Simulation summary

With r²SCAN, we obtain for the (11-20) surface of PdPtGe (space group P3m1) (6.1 Å film) a computed band-gap energy of 0.00 eV.
Calculations on a neutral hydrogen vacancy defect in Br2HK (space group No. 194) (cell size N_atoms = 32) with HSE06 yield a computed maximum bandgap in the neighbourhood of the Fermi energy of 3.026 eV, a computed gap between the highest occupied and lowest unoccupied levels of 2.025 eV, a cell spin magnetic moment of 1 μB and a maximum atom-resolved spin moment of 0.420 μB.
Calculations on the double perovskite La2O6RhZn (010) surface (5.7-Å-thick slab) with HSE06 (remark: doubtful: this k-mesh is coarse for a metal) yield an E_vac − E_CBM of 4.36 eV.
Calculations on sodium on the molybdenum site in WC-type MoN (space group No. 187) (1 in every 27 substituted) with PBEsol yield a density of electronic states g(E) within roughly 0.4 eV on either side of the Fermi level of 0.498 states/eV per atom.
Calculations on the Bi2SeTe2 (010) surface (space group No. 11) (4.3-Å-thick slab) with HSE06 yield a computed band-gap energy of 1.07 eV. Experimentally, bulk Bi2SeTe2 (R-3m) has a band gap of 0.3 eV.
With TASK, we obtain for the LaMnO6Sb (11-20) surface (space group No. 149) (7.7-Å-thick slab) a magnetic moment of 0.33 μB per atom.
Calculations on cadmium on the mercury site in ordered Mg0.75Hg0.25Se (space group No. 31) (1 in every 4 substituted) with HSE06 (remark: doubtful: it includes the strain energy of another functional's geometry) yield a ΔE_sub of -0.95 eV.
Calculations on a neutral gallium-on-arsenic antisite defect (site 4 of 4) in Al6As4GaP3 (space group No. 44) (pure-element reservoirs, 28-atom supercell) with LDA (remark: doubtful: it includes the strain energy of another functional's geometry) yield a formation energy E_f of 2.89 eV.
Calculations on the (11-20) surface of WMoGe2 (space group P-6m2) (11.1 Å film) with PBEsol yield a specific surface energy of 2.38 J/m2.
Calculations on HfNi2Si2 (space group I4/mmm) with HSE12 yield a density of electronic states g(E) within roughly 0.4 eV on either side of the Fermi level of 0.320 states/eV per atom.
Calculations on Al4Ga2PdY (space group No. 123) with WC yield a density of electronic states g(E) within roughly 0.4 eV on either side of the Fermi level of 0.220 states/eV per atom.
With PBEsol, we obtain for the Co2Ni3Pt5 (100) surface (space group No. 12) (12.2-Å-thick slab) a magnetic moment of 0.78 μB per atom.
Calculations on Al substituting for Zn (next to 3 Au, 4 Pt and 5 Zn) in Pt2AuZn6 (space group C2/m) (1 in 24) with PBEsol yield a density of electronic states g(E) within roughly 0.4 eV on either side of the Fermi level of 0.260 states/eV per atom.
Calculations on AuFe16Ir (space group No. 12) with HSE06 (remark: doubtful: it includes the strain energy of another functional's geometry) yield a heat of formation of 0.00 eV/atom.
With MACE-MPA-0 (machine-learned potential), we obtain for Mn2Pt5Zn (space group Pbam) an average volume per atom of 15.0 Å3/atom.
With HISS, we obtain for a two-dimensional crystal of Pt3S2Se6V an E_vac − E_CBM of 4.89 eV.
With PBEsol, we obtain for a neutral Ni-on-Fe antisite in FePt3Ni2 (space group Cmmm) (36-atom cell, from the pure elements) a formation energy E_f of 0.17 eV.
Calculations on the NiYb (010) surface (space group No. 62) (7.8-Å-thick slab) with r²SCAN yield a work function φ of 3.14 eV.
Calculations on C4CrHfTi2 (space group No. 12) with HSE06 yield a computed band-gap energy of 0.00 eV.
With mBEEF, we obtain for BrCaO (space group No. 12) (remark: doubtful: it includes the strain energy of another functional's geometry) a heat of formation of -2.28 eV/atom.
Calculations on NiO4Rb4 (space group No. 12) with HSE06 yield a computed band-gap energy of 1.55 eV.
With LDA, we obtain for the (10-10) surface of SnGe (space group P63mc) (7.5 Å film, hydrogen-capped) (remark: doubtful: it includes the strain energy of another functional's geometry) a surface formation energy with respect to the bulk and H2 molecules of 0.333 J/m2.
Calculations on AlO4W (space group No. 12) with r²SCAN yield a heat of formation of -2.74 eV/atom.
Calculations on Pd substituting for Cu in Cu2ZnGeTe4 (space group I-42m) (12.5% Pd) with LDA yield a computed gap between the highest occupied and lowest unoccupied levels of 0.000 eV.